NaNbO3 (R3c) / HSE06+D3 / magnetic moment per atom 0.00 μB/atom
triclinic In4Hf3O12 (P-1, no. 2) / r²SCAN / magnetic moment per atom 0.00 μB/atom
orthorhombic ZrSnO4 (P21212, no. 18) / GGA-PBEsol / magnetic moment per atom 0.00 μB/atom
monoclinic BaB5C2N2H3 (Cm, no. 8) / r²SCAN / magnetic moment per atom 0.00 μB/atom
monoclinic NaSnSi3P4 (C2/m, no. 12) / r²SCAN+rVV10 / magnetic moment per atom 0.00 μB/atom
tetragonal Pb2ZnNi3O6 (P4/nmm, no. 129) / r²SCAN+U / magnetic moment per atom 0.00 μB/atom
orthorhombic NbAl2 (Cmmm, no. 65) / r²SCAN / magnetic moment per atom 0.00 μB/atom
orthorhombic CsMoReO7 (Cmc21, no. 36) / r²SCAN+U+rVV10 / magnetic moment per atom 0.00 μB/atom
monoclinic Mg2GaSbN4 (Pc, no. 7) / r²SCAN+rVV10 / magnetic moment per atom 0.00 μB/atom
RbAgCuTaS4 (Ama2) / r²SCAN / magnetic moment per atom 0.00 μB/atom
tetragonal Mo2GaSi3 (P4mm, no. 99) / r²SCAN / magnetic moment per atom 0.00 μB/atom
cubic TaIrSi (F-43m, no. 216) / r²SCANh / magnetic moment per atom 0.00 μB/atom
Ac5Rh2O12 (C2/m) / r²SCAN (remark: the magnetic order is undecided) / magnetic moment per atom 0.16 μB/atom
tetragonal NiZnAs (P4/nmm, no. 129) / r²SCAN / magnetic moment per atom 0.00 μB/atom
orthorhombic TeSe2 (Pbca, no. 61) / r²SCAN+rVV10 / magnetic moment per atom 0.00 μB/atom
tetragonal OsIrAl3 (I4mm, no. 107) / r²SCAN (remark: the magnetic order is undecided) / magnetic moment per atom 0.01 μB/atom
orthorhombic Cs2AuH2 (Cmce, no. 64) / r²SCAN+rVV10 / magnetic moment per atom 0.00 μB/atom
tetragonal Sr2BeAs2 (P42/mcm, no. 132) / r²SCAN+rVV10 / magnetic moment per atom 0.00 μB/atom
tetragonal AgBiF4 (I41/amd, no. 141) / r²SCAN / magnetic moment per atom 0.00 μB/atom
rhombohedral SrTi4(PO4)6 (R-3, no. 148) / r²SCAN+U / magnetic moment per atom 0.00 μB/atom
orthorhombic Y2Ru2Sn (Immm, no. 71) / r²SCAN / magnetic moment per atom 0.00 μB/atom
Ni2Np7O16 (I41/amd) / r²SCAN+U / magnetic moment per atom 0.84 μB/atom
orthorhombic Hg3Al6Ge2SiAs12 (I222, no. 23) / r²SCAN+rVV10 / magnetic moment per atom 0.00 μB/atom
monoclinic KNaGa2Ti4O12 (P21/m, no. 11) / r²SCAN / magnetic moment per atom 0.00 μB/atom